According to r2SCAN meta-GGA, gadolinium orthogallate (GdGaO3) (space group No. 221) (on the lattice of LaGaO3) has a computed bandgap of 2.62 eV.
At the r2SCAN meta-GGA level, tantalum molybdenum boride (TaMo2B2) (space group No. 127) (+2.4% biaxial strain in the (001) plane) shows a N(E) within ~0.2 eV of E_F of 0.531 states/eV per atom and an average in-plane stress (σ_xx + σ_yy)/2 (tensile > 0) of 13.48 GPa.
At the MS2 level, Sb2RuFeO6 (space group P4/mmm) shows a computed bandgap of 0.00 eV.
At the r2SCAN meta-GGA level, AgPd5 intermetallic (space group No. 12) shows an average Ag-site bond length (12 nearest neighbors) of 2.792 Å.
According to GGA-PBEsol, MnFe2Sn (space group P4/mmm) (on the lattice of MnFe2Al) has a N(E) within ~0.4 eV of E_F of 0.967 states/eV per atom, a spin polarisation of the electronic states near the Fermi level of 25.20 % and a largest atomic spin magnetic moment of 2.553 Bohr magnetons.
According to DFT-LDA, cobalt tin bismuth antimonide (CoSnBiSb) (space group No. 6) has a magnetization M of 0.24 μB per atom.
At the PBEsol+SOC level, Co2Al intermetallic (space group No. 194) (on the lattice of Pd2Al) shows a N(E) within ~0.2 eV of E_F of 2.108 states/eV per atom, a largest atomic spin magnetic moment of 1.593 Bohr magnetons and a largest orbital moment magnitude on any atom of 0.161 Bohr magnetons.
At the MS1 level, yttrium zirconium oxide (Y2ZrO2) (space group No. 139) (remark: doubtful: it includes the strain energy of another functional's geometry) shows a heat of formation of -2.07 eV per atom.